DFT results

HSE06-D3(BJ)//r²SCAN+rVV10 gives the etch step (*Si)2SiF2 + HF(g) → (*Si)SiF3 + *SiH (HF breaking the Si-Si back bond; once the site has reacted with 1 HF) on Si(111), with one H on each top Si atom (1.15 nm² cell) (remark: not checked against measurements) an E_ads of the reactant prior to reaction (more negative = stronger binding) of -0.25 eV and a reaction energy relative to the separated reactants of -1.03 eV.
ωB97X-D3(BJ) gives gaseous NbO(NH2)2⁻ (singlet, anion of: diamidooxoniobium) a Hirshfeld partial charge on niobium of 0.16 e, a Hirshfeld partial charge on oxygen of -0.54 e and a net Hirshfeld charge per NH₂ group of -0.31 e.
ωB97X-D3(BJ) predicts that the transition state of the gas-phase reaction Si(CH3)3(NHSi(CH3)3) + SiH3OH → Si(CH3)3(OSiH3) + Si(CH3)3(NH2) (singlet path; second reactant: a molecular model of a lone silanol, in its smallest model; surface modeled: silica) has a length of the breaking Si–N bond of 1.88 Å, a Mayer bond order (MBO) of the Si–N bond being broken of 0.79, a length of the breaking H–O bond of 1.54 Å, a Mayer bond order (MBO) of the H–O bond being broken of 0.17, an incipient Si–O bond distance of 2.32 Å and a MBO(Si···O) for the bond being formed of 0.32.
DD-PBE0 gives a single N-for-O substitution in amorphous-phase InGaZnO4 (O site originally coordinated by two Ga (1.85, 1.86 Å) and one Zn (2.11 Å), Fermi level at the CBM, referenced to ½N2 and ½O2) (remark: a learned potential made the glass; not checked against measurements, and a related check on crystals missed; a single hole may be bound too weakly; one site in one model) a defect formation energy, q = 0 of 4.53 eV.